compound & symmetry & system & functional & remark & result \\
\hline
InAl2Ga3N6 & P1 & - & PET-MAD-S 1.6+D3(BJ) (machine-learned potential) & - & volume 11.6 Å^3/atom \\
(11-20)-oriented CoFe surface & P-6m2 & 8.7 Å thin film & PBE & - & max. atomic spin moment ms 2.931 μ_B \\
Mg3ZnTe4 & P-43m & - & RPBE & - & volume 34.3 Å^3/atom \\
GaAlNP & P3m1 & tin at the gallium position (Sn(Ga)), 1 out of 9 & PET-OMat-S (machine-learned potential) & - & substitution energy E_sub 1.64 eV \\
TaNbO5 & P2/m & arsenic at the oxygen position (As(O)) (site 5 of 6), dopant: As, 10% & r²SCAN & - & b-axis length 3.510 Å; length of lattice vector c 12.71 Å; average bond length at the dopant site (2 nearest neighbors) 2.616 Å \\
Cd2SnO4 (cadmium stannate) & - & (010) film, about 10 Å thick, with magnesium in place of the outermost cadmium & PBE & - & ionization potential (IP) 6.66 eV \\
In2AlGaP4 & Cm & - & MACE-MPA-0 (machine-learned potential) & - & mixing enthalpy with respect to P3m1 InGaP2 and P3m1 InAlP2 1.112 meV/atom \\
(110)-oriented Ru2Cu3Al5 surface & C2/m & 7.9 Å thin film & r²SCAN & - & density of states within about 0.2 eV of the Fermi energy 0.335 states/eV per atom \\
Cu2MnSnS4 & Fmm2 & - & r²SCAN+rVV10 & - & volume 20.1 Å^3/atom \\
TiO2 (titanium dioxide) & P3121 & neutral titanium vacancy (V(Ti)), supercell of 27 atoms & PBE & - & mean outward displacement of first-shell atoms from the defect site -0.026 Å; maximum change in position of a host atom 1.215 Å \\
AlN (aluminum nitride) & F-43m & (110) surface plane, 10.8 Å thin film & PBEsol & - & surface energy per unit area 2.43 J/m2 \\
(11-20)-oriented GaAl2As3 surface & P3m1 & 10.1 Å thin film & r²SCAN & - & conduction band minimum below the vacuum level 4.34 eV \\
thortveitite (scandium disilicate) & C2/m & (110) surface plane, 15.2 Å thin film & PBEsol0 & - & calculated minimum direct energy gap 6.945 eV \\
Zn4GeSiO8 & I-4 & neutral oxygen vacancy (V(O)) (next to 1 Si), supercell of 42 atoms & HSE06@PBE & - & calculated widest gap in the density of states around EF 3.161 eV; calculated HOMO-LUMO energy gap ΔEHL 3.161 eV \\
BaCu & P63/mmc & palladium at the copper position (Pd(Cu)) (site 2 of 2), dopant: Pd, 25% & PBE & doubtful & length of lattice vector c 16.57 Å \\
(10-10)-oriented CoCu surface & P63/mmc & 4.3 Å thin film & PBEsol & - & nearest-neighbor distance averaged over all atoms 2.368 Å; slab thickness between the outermost nuclei 2.754 Å; minimum nearest-neighbour distance 2.285 Å \\